DFT results

With r2SCAN+rVV10, we obtain for HgLi₂SiTe₄ (I-42m, No. 121) a bulk modulus of 31 GPa.

With a thermal average over PBEsol's bands (fitted to HSE06's), we obtain for AlS (P63/mmc) a holes' conductivity mass on HSE06's bands of 0.767 mₑ.

Calculations on scheelite-type WBaO₄ (I4₁/a, No. 88) with HSE06, with r2SCAN's spin-orbit correction yield a calculated band gap in the photodiode of 6.29 eV.

With ensemble Monte Carlo (on r2SCAN's valleys corrected by HSE06, with an input set by hand), we obtain for Cs₂SiS₃ (C2/m, No. 12) (bands: hse06, direction: fastest, kelvin: 300, field: 100, length: 50, mass: 0.335, alpha: 0.5) (remark: with an input chosen by hand, still rising where the simulation ends) a maximum drift velocity of electrons of 0.89 10⁷ cm/s.

Calculations on Ba₂NaO (Cmme, No. 67) with DFT (r2SCAN) yield a least plasma energy over polarisations of 2.10 eV, a ratio of the second-greatest to the greatest of the three principal plasma energies of 0.89, a share of sunlight that a flat surface absorbs of 45 %, a transmittance of daylight through a film 10 nm thick of 81 %, a plasmonic quality −ε1/ε2 at 633 nm of 1.40 and a reflectance at 633 nm of 60 %.

With r2SCAN with spin-orbit coupling, by independent particles and with the shift to HSE06's gap, where absorption reaches 1 per μm, we obtain for BeCu₂SiTe₄ (I-42m, No. 121) (gap: HSE06, wavelength: 589, thickness: 500) (remark: by direct transitions alone, 0.35 eV above the indirect gap) a photon energy at which absorption reaches 1 per μm with spin-orbit coupling of 1.01 eV.

With DFT (r2SCAN), we obtain for GaRhZr (P-62m, No. 189) a density of 8.62 g/cm³, an energy above competing phases of -28 meV/atom, a cohesive energy of 5.54 eV/atom and a states at Fermi level of 0.51 per eV per atom.

With Boltzmann equation in r2SCAN, we obtain for HfMgO₃ (R3c, No. 161) a share of the lattice thermal conductivity that is tunnelling between modes at 300 K by the Boltzmann equation in r2SCAN of 2.29 %, a ratio of the lattice thermal conductivity in r2SCAN at 300 K in the best direction to that in the worst of 1.19, a lattice thermal conductivity in r2SCAN at 300 K in the worst direction of 11.36 W/(m K), a mean width of the phonons, as a share of their frequency, in r2SCAN at 300 K of 1.3 % and a mean lattice thermal conductivity at 300 K by the Boltzmann equation in r2SCAN of 12.08 W/(m K).

With G₀W₀@r2SCAN, we obtain for B20 RuGe (P2₁3, No. 198) a complexity factor of the holes by G0W0 of 2.4, a hole mass by G0W0, in the lightest direction of 2.35 mₑ, a hole mass by G0W0, in the heaviest direction of 2.35 mₑ, an assured complexity factor of the holes by G0W0 of 2.4 and an assured density-of-states mass of the holes by G0W0 of 4.25 mₑ.

With r2SCAN+rVV10, we obtain for ordered ZnTe₀.₈₇₅Se₀.₁₂₅ (F-43m, No. 216) a magnetic moment of 0.00 μB/atom.

With DFT (r2SCAN), we obtain for B20 FeGe (P2₁3, No. 198) a chroma C* of 1, a lightness L* of 76, a redness a* of 1, a yellowness b* of 1, a least plasma energy over polarisations of 1.44 eV and a ratio of the second-greatest to the greatest of the three principal plasma energies of 0.99.

Calculations on beta-MnNaO₂ (start: r²SCAN) with G₀W₀@r2SCAN yield a band gap by G0W0 from r2SCAN of 3.15 eV, a least direct gap within one spin by G0W0 from r2SCAN of 3.22 eV, a splitting of the conduction edge between the spins by G0W0 from r2SCAN of 0.00 eV and a splitting of the valence edge between the spins by G0W0 from r2SCAN of 0.00 eV.

Calculations on ZrCa₂O₄ (C2/m, No. 12) with DFT (r2SCAN) yield a formation energy of -3.34 eV/atom.

Calculations on the Rh₇Nb₃ (510) surface (C2/m, No. 12) with DFT (r2SCAN) yield a work function of 4.89 eV.

With Boltzmann equation in r2SCAN, with Ga's mass set to 27, we obtain for Ga₂ZnO₄ spinel (temperature: 300, grain: 20, mass of: Ga, mass: 27.0) a share of the lattice thermal conductivity that is tunnelling between modes at 300 K by the Boltzmann equation in r2SCAN, with one element's mass changed of 4.00 %, a share of the heat-carrying phonons' scattering that is by four-phonon collisions at 300 K by the Boltzmann equation in r2SCAN, with one element's mass changed of 3.0 %, a free path beyond which half of the heat is carried at 300 K by the Boltzmann equation in r2SCAN, with one element's mass changed of 102.8 nm, a lattice thermal conductivity along a at 300 K by the Boltzmann equation in r2SCAN, with one element's mass changed of 23.99 W/(m K), a lattice thermal conductivity along b at 300 K by the Boltzmann equation in r2SCAN, with one element's mass changed of 23.99 W/(m K) and a lattice thermal conductivity along c at 300 K by the Boltzmann equation in r2SCAN, with one element's mass changed of 23.99 W/(m K).

Calculations on K2ThS3 (C2/m) (temperature: 600, bands: hse06, doping: 19) with r2SCAN's bands fitted to HSE06's (with spin-orbit coupling) yield a band gap of the bands used, in HSE06 with spin-orbit coupling, negative for an overlap of 3.92 eV.

Calculations on the TcSc₅ (001) surface (C2/m, No. 12) with DFT (r2SCAN) yield a work function of 3.09 eV.

Calculations on VMg₂SbO₆ (R3, No. 146) with r2SCAN+U (remark: without scattering by spins) yield a lattice thermal conductivity along a at 300 K by the Boltzmann equation in r2SCAN+U of 12.89 W/(m K), a lattice thermal conductivity along b at 300 K by the Boltzmann equation in r2SCAN+U of 12.89 W/(m K), a lattice thermal conductivity along c at 300 K by the Boltzmann equation in r2SCAN+U of 13.19 W/(m K), a lattice thermal conductivity in its best direction at 300 K by the Boltzmann equation in r2SCAN+U of 13.19 W/(m K) and a mean lattice thermal conductivity with one isotope of each element at 300 K by the Boltzmann equation in r2SCAN+U of 13.10 W/(m K).

Calculations on Mo₅Nb₇ (Cmmm, No. 65) with DFT (r2SCAN) yield a volume of 16.9 Å³/atom.

With DFT (r2SCAN), we obtain for InMg₂Sm₃ (P-3m1, No. 164) a resistivity at 300 K of a square wire 8 nm wide in r2SCAN, with any correction for spin-orbit coupling of 172.5 μΩ cm, a Drude lifetime of the electrons at 300 K in r2SCAN, with any correction for spin-orbit coupling of 7.1 fs, a phonon-limited resistivity at 77 K by Ziman's formula in r2SCAN, with any correction for spin-orbit coupling of 29.79 μΩ cm, a plasma energy in r2SCAN, with any correction for spin-orbit coupling of 2.15 eV, a rise of the phonon-limited resistivity with temperature at 300 K in r2SCAN, with any correction for spin-orbit coupling of 0.348 % per K and a ratio of the highest to the lowest resistivity by direction of 1.09.

With isotropic Eliashberg theory in r2SCAN, we obtain for Y4ZrN5 (I4/m) a superconducting temperature by isotropic Eliashberg theory in r2SCAN of 0.2 K.

With DFT (r2SCAN), we obtain for the Al₃Mn (221) surface (Pm-3m, No. 221) a surface energy of 1.13 J/m2.

Calculations on the Ga₂SiTe (001) surface (P-4m2, No. 115) with DFT (r2SCAN) yield a surface energy of 0.66 J/m2.

With r2SCAN+rVV10, we obtain for K3SbO4 (P2/c) a bulk modulus of 60 GPa.

With DFT (r2SCAN), we obtain for GaNaK₂P₂ (Ibam, No. 72) a lattice thermal conductivity along a at 300 K by the Boltzmann equation in r2SCAN of 2.14 W/(m K), a lattice thermal conductivity along b at 300 K by the Boltzmann equation in r2SCAN of 1.43 W/(m K), a lattice thermal conductivity along c at 300 K by the Boltzmann equation in r2SCAN of 3.18 W/(m K), a free path beyond which half of the heat is carried at 300 K by the Boltzmann equation in r2SCAN of 21.4 nm, a mean lattice thermal conductivity with one isotope of each element at 300 K by the Boltzmann equation in r2SCAN of 2.26 W/(m K) and a share of the heat-carrying phonons' scattering that is by four-phonon collisions at 300 K by the Boltzmann equation in r2SCAN of 10.0 %.

Calculations on Bi7Ta3O18 (P1) with r2SCAN+rVV10 yield a formation energy of -2.08 eV/atom.

Calculations on Ba₅Sb₂O₂ (Ima2, No. 46) with r2SCAN+rVV10 yield a magnetic moment of 0.00 μB/atom.

With DFT (r2SCAN), we obtain for V₅SiC₂ (Immm, No. 71) a resistivity at 300 K of a square wire 8 nm wide in r2SCAN, with any correction for spin-orbit coupling of 27.8 μΩ cm, a Drude lifetime of the electrons at 300 K in r2SCAN, with any correction for spin-orbit coupling of 10.7 fs, a phonon-limited resistivity at 77 K by Ziman's formula in r2SCAN, with any correction for spin-orbit coupling of 2.44 μΩ cm, a plasma energy in r2SCAN, with any correction for spin-orbit coupling of 3.79 eV, a rise of the phonon-limited resistivity with temperature at 300 K in r2SCAN, with any correction for spin-orbit coupling of 0.425 % per K and a ratio of the highest to the lowest resistivity by direction in r2SCAN, with any correction for spin-orbit coupling of 3.07.

Calculations on SnFeAg₂Te₄ (I-42m, No. 121) with DFT (r2SCAN) yield a shear modulus of 14 GPa and a Young's modulus of 39 GPa.

Calculations on GaLaTe₂ (P2₁/m, No. 11) (temperature: 300) with DFT-PBEsol yield a lattice thermal conductivity in its best direction at 300 K by the Boltzmann equation in PBEsol of 1.63 W/(m K), a mean lattice thermal conductivity with one isotope of each element at 300 K by the Boltzmann equation in PBEsol of 1.55 W/(m K), a share of the heat-carrying phonons' scattering that is by four-phonon collisions at 300 K by the Boltzmann equation in PBEsol of 15.3 %, a free path beyond which half of the heat is carried at 300 K by the Boltzmann equation in PBEsol of 39.7 nm, a lattice thermal conductivity along a at 300 K by the Boltzmann equation in PBEsol of 1.63 W/(m K) and a lattice thermal conductivity along b at 300 K by the Boltzmann equation in PBEsol of 1.47 W/(m K).

Calculations on InCo (P6/mmm, No. 191) with DFT (r2SCAN) yield a magnetic moment of 0.80 μB/atom.

With r2SCAN+rVV10, we obtain for the SnHgAg₂Te₄ (101) surface (I-4, No. 82) a surface energy of 0.35 J/m2.